DFT-HSE06 run on Mg₂Cd₃Se₃Te₂ (Cm, No. 8), neutral Te vacancy (next to 1 Cd and 3 Mg), 30-atom supercell, elemental reference states (remark: doubtful: it includes the strain energy of another functional's geometry) finished: defect formation energy = 3.3 eV
DFT (LDA) run on Hf₃Zr₃TiN₈ (R-3m, No. 166), neutral Zr antisite on the Hf site, 30-atom supercell finished: near-Fermi-level density of states (DOS, window half-width ≈ 0.4 eV) = 0.241 states/eV per atom
DFT-HSE06 run on RhCuAl₂ (Fm-3m, No. 225) finished: near-Fermi-level density of states (DOS, window half-width ≈ 0.4 eV) = 0.306 states/eV per atom
DFT-PBEsol run on Al2BP3, (100) film, about 7 Å thick (on the ordered crystal's own axes), with Sb for the outermost P finished: ⟨d_NN⟩ = 2.129 angstrom, vertical height h between the lowest and highest atoms = 6.952 angstrom, nearest-neighbour distance from a substitution site to the rest of the slab = 2.222 angstrom
DFT-PBEsol run on Au5Ag6Sn (Immm), (001) surface, 12.3 Å film finished: surface formation energy = 1.2 J/m^2
DFT-HSE06 run on Au3Ag2In4 (P3m1) (remark: doubtful) finished: near-Fermi-level density of states (DOS, window half-width ≈ 0.2 eV) = 0.302 states/eV per atom
DFT-r2SCAN run on MgSc₂Co (P4/mmm, No. 123), (110) surface, 6.6 Å slab finished: theoretical VBM–CBM gap = 0.0 eV
DFT (LDA) run on SnZnS₂ (Cm, No. 8), sheet, 2-layer stack finished: hole effective mass (harmonic mean over directions) = 4.149 m0
DFT-HSE06 run on MnSbS₂Cl (Pnma, No. 62), (010) surface, 3.8 Å slab (remark: not the ground state) finished: theoretical VBM–CBM gap = 3.1 eV
PET-MAD-S 1.6 (machine-learned potential) run on Ga5AlP4Sb2 (Pmm2), neutral Ga vacancy (site 2 of 3), 48-atom cell, from the pure elements finished: defect formation energy = 2.6 eV
HSEsol run on SrCuZn₃ (Cmcm, No. 63), (100) surface, 6.0 Å slab finished: theoretical VBM–CBM gap = 0.0 eV
DFT-HSE06 run on CsKIn₂Pb₂ (P4mm, No. 99), neutral Cs self-interstitial, 24-atom supercell, elemental reference states (remark: doubtful: it includes the strain energy of another functional's geometry) finished: defect formation energy = 1.0 eV
DFT-HSE06 run on Cd₄Zn₂S₃Te₃ (P1, No. 1), Ag atom occupying a Cd lattice site (site 3 of 4), substituted fraction x = 1/8 finished: substitution energy E_sub = 1.7 eV
DFT-PBEsol run on Zr₂Co₂Au (P4/mbm, No. 127), neutral Co antisite on the Zr site, 30-atom supercell (remark: doubtful) finished: net spin magnetisation per cell = 2.748 μB
DFT-r2SCAN run on KAsSeO6 (P312) finished: V/N = 14 A^3/atom
DFT-PBEsol run on KBr₃ (R-3m, No. 166), (11-20) surface, 10.6 Å slab finished: conduction band minimum below the vacuum level = 4.3 eV
BEEF-vdW run on NiAl₃ (Pnma, No. 62), (001) surface, 4.8 Å slab finished: theoretical VBM–CBM gap = 0.0 eV; vs experiment: bulk NiAl3 (Pnma): band gap 0 eV (metallic, no gap)
rVV10 run on BiTe₂ (C2/m, No. 12), sheet, 1-layer-thick film finished: hole effective mass (harmonic mean over directions) = 0.181 m0
SevenNet-l3i5 (machine-learned potential) run on Pt3TiNi2Al9 (R3) finished: V/N = 16 A^3/atom
DFT (LDA) run on YMoN₃ (Pmc2₁, No. 26), (110) surface, 12.1 Å slab finished: conduction band minimum below the vacuum level = 4.9 eV
PET-OMAD-S (machine-learned potential) run on Y₂Ir₃Ga (R-3m, No. 166), neutral Ga vacancy, 24-atom supercell, elemental reference states finished: defect formation energy = 3.1 eV
DFT-r2SCAN run on Ga₃AlP₂As₂ (Pm, No. 6), neutral Ga vacancy (site 1 of 3), 32-atom supercell, elemental reference states finished: defect formation energy = 4.6 eV
DFT-HSE06 run on Nb2W6Mo3 (C2/m), (110) surface, 4.4 Å film finished: theoretical VBM–CBM gap = 0.0 eV
MS2 run on AuAg₂In₂ (Fmm2, No. 42) finished: near-Fermi-level density of states (DOS, window half-width ≈ 0.4 eV) = 0.300 states/eV per atom